Computed values

CAM-B3LYP predicts that Sn4Hf3ZrS12 (space group Pm, No. 6) (remark: doubtful: it includes the strain energy of another functional's geometry) has a SnZrS3–SnHfS3 mixing energy (Pnma endmembers as reference) of 0.331 meV atom⁻¹.